| Compound | Functional | Work of separation [J m-2] | d_min (film–substrate) [Å] | Dipole potential step across the interface [eV] |
|---|---|---|---|---|
| Fm-3m PbS(100) on Pmn21 Cu2HgSiSe4(010) | r2SCAN+rVV10 | 0.33 | 3.19 | 0.05 |